{"formula": "aqueous oxidation of the Si-Si bond of Si(SiH3)F2-SiH3 (a cluster model of silicon) by H2O2 with F⁻", "case": "3 additional explicit water molecules, 1 M preassociated etchant, stepwise oxidation", "xc": "r2SCAN-D4/SMD//B3LYP-D4", "remark": "this method missed its lab check", "relative Gibbs energy of the pre-reactive complex (25 °C, separated reactants as zero) [kJ mol⁻¹]": 19.2, "ΔG‡(TS1) relative to separated reactants (Si–O formation + 2 H transfers, 25 °C) [kJ mol⁻¹]": 7.9, "Gibbs free energy change for forming the intermediate adduct from the separated reactants at 25 °C [kJ mol⁻¹]": -2.3, "G(TS2) − G(separated reactants) at 25 °C (TS2: Si–O formation, Si–Si and O–O cleavage, 3 H transfers) [kJ mol⁻¹]": -3.7, "relative free energy of the product complex (PC) at 25 °C, with the sum of the isolated reactants set to zero [kJ mol⁻¹]": -553.0}
{"formula": "aqueous cleavage of the Si-O bond of Si(OH)3-OB(OH)3⁻ (a cluster model of borosilicate glass) by water", "case": "neat H₂O, associative path, 3 added explicit H₂O", "xc": "LC-ωPBE-D3(BJ)/SMD//B3LYP-D4", "remark": "this method missed its lab check", "relative Gibbs energy of the pre-reactive complex (25 °C, separated reactants as zero) [kJ mol⁻¹]": -1.9, "Gibbs energy change from the separated reactants to the first intermediate (adduct) at 25 °C [kJ mol⁻¹]": 73.8, "Gibbs energy ΔG at 25 °C of transition state 2 (2 hydrogen transfers) referenced to infinitely separated reactants [kJ mol⁻¹]": 99.5, "G(INT2, adduct) − G(separated reactants) at 25 °C [kJ mol⁻¹]": 50.2, "Gibbs free energy change from the isolated reactants to transition state 3 (silicon–oxygen bond scission) at 25 °C [kJ mol⁻¹]": 54.6, "relative free energy of the product complex (PC) at 25 °C, with the sum of the isolated reactants set to zero [kJ mol⁻¹]": 7.3}
{"formula": "the aqueous cleavage of the Si-Cl bond of SiCl3-Cl by F⁻", "case": "3 further explicit waters, etchant at 1 mol/L, associative path", "xc": "ωB97M-V/SMD//B3LYP-D4", "remark": "this method missed its lab check", "relative Gibbs energy of the pre-reactive complex (25 °C, separated reactants as zero) [kJ mol⁻¹]": 39.5, "Gibbs free energy change for forming the intermediate adduct from the separated reactants at 25 °C [kJ mol⁻¹]": -35.4, "Gibbs free energy of TS2 (Si–Cl bond cleavage) relative to the separated reactants at 25 °C [kJ mol⁻¹]": -21.8, "relative free energy of the product complex (PC) at 25 °C, with the sum of the isolated reactants set to zero [kJ mol⁻¹]": -68.4}
{"formula": "aqueous cleavage of the Si-O bond of Si(OH)2-O in the ring Si(OH)2O(Si(OH)2O)2 (a cluster model of strained SiO2) by HF", "case": "plus 3 explicit H2O, etchant conc. 1 M, proceeding associatively", "xc": "LC-ωPBE-D3(BJ)/SMD//B3LYP-D4", "remark": "this method missed its lab check", "relative Gibbs energy of the pre-reactive complex (25 °C, separated reactants as zero) [kJ mol⁻¹]": 10.8, "ΔG‡(TS1) vs. separated reactants (Si–F formation + H transfer, 25 °C) [kJ mol⁻¹]": 50.1, "Gibbs free energy change for forming the intermediate adduct from the separated reactants at 25 °C [kJ mol⁻¹]": 38.4, "ΔG‡ of the second TS (Si–O scission with H transfer, 25 °C) measured from the separated reactants [kJ mol⁻¹]": 44.3, "relative free energy of the product complex (PC) at 25 °C, with the sum of the isolated reactants set to zero [kJ mol⁻¹]": 4.7}